Computed values

1. Li4TaNb3O12 in R3, antisite Li on the Ta sublattice (LiTa), at the allowed chemical potentials that minimize its formation energy: r2SCAN with HSE06 band edges defect formation energy E^f for a mid-gap Fermi level 3.13 eV
2. RbGe3As3 in Pnma, Sn dopant on an As site (SnAs), 4c site (0.04, 0.25, 0.87), most favorable growth conditions for this defect: r2SCAN+rVV10 with HSE06 band edges defect formation energy E^f for a mid-gap Fermi level 0.67 eV
3. Mg3ZnTe4 in P-43m, Al on Zn's site, in the growth that favours it most: r2SCAN+rVV10 with HSE06 band edges defect formation energy E^f for a mid-gap Fermi level 0.04 eV
4. Ga5P3Se3 in Pmm2, Si dopant on a Ga site (SiGa), Wyckoff position 1a at (0, 0, 0), chemical potentials most favourable to the defect: r2SCAN with HSE06 band edges (remark: further charges may be stable) defect formation energy E^f for a mid-gap Fermi level 0.80 eV
5. CdZn3S4 in P-43m, Cd vacancy, in the growth that favours it most: r2SCAN with HSE06 band edges (remark: further charges may be stable) defect formation energy E^f for a mid-gap Fermi level 1.50 eV
6. C4H4CaO6 in C2/c, O vacancy, site 8f at 0.1 0.46 0.8, in equilibrium with the phases into which the crystal would decompose: r2SCAN+rVV10 with HSE06 band edges defect formation energy E^f for a mid-gap Fermi level 0.38 eV
7. MgHgZn2S4 in I-42m, vacancy on the S sublattice (VS), at the allowed chemical potentials that minimize its formation energy: r2SCAN with HSE06 band edges defect formation energy E^f for a mid-gap Fermi level 1.92 eV
8. CdInPSe in R3m, Dy dopant on a Cd site (DyCd), at the allowed chemical potentials that minimize its formation energy: r2SCAN+rVV10 with HSE06 band edges defect formation energy E^f for a mid-gap Fermi level 0.89 eV